| crystal | space group | system | functional | remark | result |
|---|---|---|---|---|---|
| Al$_2$AsSb | #6 | substitutional Cd on the Al site (site 5 of 6), 16.7% Cd doping | rSCAN | - | theoretical HOMO-LUMO energy gap ΔE$_{HL}$ 0.000 eV |
| tetragonal SrHfO$_3$ | - | substitutional Mo on the Sr site, 1 of 8 replaced | r2SCAN | doubtful: the cell's symmetry or starting geometry may have kept it from a lower structure | theoretical HOMO-LUMO energy gap ΔE$_{HL}$ 0.000 eV |
| Hg$_2$ZnSe$_3$ | #156 | neutral Hg vacancy (site 1 of 2), periodic cell with 24 atoms | SCAN | doubtful: the moment doesn't fit the electron count, so bands are partly filled on this k-mesh | theoretical HOMO-LUMO energy gap ΔE$_{HL}$ 0.000 eV |
| thortveitite-type Sc$_2$Ge$_2$O$_7$ | - | substitutional Ce on the Sc site, 1 of 6 replaced | DD-RSH-CAM | - | theoretical HOMO-LUMO energy gap ΔE$_{HL}$ 6.385 eV; net spin magnetic moment per cell 1 μ_B; largest atomic spin magnetic moment 0.942 μ_B |
| ZnIn$_6$GeN$_8$ | #6 | - | r2SCAN | - | theoretical HOMO-LUMO energy gap ΔE$_{HL}$ 0.102 eV |
| KCuS | #62 | substitutional Ni on the Cu site, 1 of 8 replaced | r2SCAN | - | theoretical HOMO-LUMO energy gap ΔE$_{HL}$ 0.493 eV |
| BaLaNiRuO$_6$ | #82 | substitutional Cr on the Ru site, 1 of 4 replaced | BEEF-vdW | - | theoretical HOMO-LUMO energy gap ΔE$_{HL}$ 0.090 eV |
| ZrPtSi | Pnma | As substituting for Si, 1 in 8 | HSE06 | - | theoretical HOMO-LUMO energy gap ΔE$_{HL}$ 0.000 eV |
| cuprite (Cu$_2$O) | - | substitutional Be on the Cu site, 12.5% Be doping | HSE06 | - | theoretical HOMO-LUMO energy gap ΔE$_{HL}$ 0.000 eV |
| chalcopyrite ZnSnAs$_2$ | - | substitutional Ge on the Zn site, 1 of 8 replaced | r2SCAN | - | theoretical HOMO-LUMO energy gap ΔE$_{HL}$ 0.000 eV |
| LiF$_2$H | #194 | neutral H self-interstitial, periodic cell with 32 atoms | BLYP | - | theoretical HOMO-LUMO energy gap ΔE$_{HL}$ 2.815 eV |
| InGa7Sb8 | Pmm2 | neutral Li interstitial, 32-atom cell | PBEsol | - | theoretical HOMO-LUMO energy gap ΔE$_{HL}$ 0.000 eV |
| ScZrRuIn | #99 | substitutional Hf on the Sc site, 1 of 8 replaced | r2SCAN+D3(BJ)-ATM | - | theoretical HOMO-LUMO energy gap ΔE$_{HL}$ 0.000 eV |
| h-WO$_3$ | #191 | substitutional Mn on the W site, 1 of 6 replaced | HSE06 | doubtful: the k-mesh, or the interpolation on it, may be too coarse | theoretical HOMO-LUMO energy gap ΔE$_{HL}$ 0.239 eV |
| ZnHgSSe | #8 | substitutional Au on the Zn site, ε$_{biaxial}$ = -3%, strain plane (10$\bar{1}$0) in the ordered-cell basis, Au doping level 12.5% | WC | - | theoretical HOMO-LUMO energy gap ΔE$_{HL}$ 0.000 eV; theoretical max. energy gap near E$_F$ 0.253 eV |
| Rb$_3$WO$_3$F$_3$ | #146 | substitutional As on the O site, 1 of 9 replaced | M05-2X | - | theoretical HOMO-LUMO energy gap ΔE$_{HL}$ 3.889 eV; net spin magnetic moment per cell 1 μ_B; largest atomic spin magnetic moment 0.420 μ_B |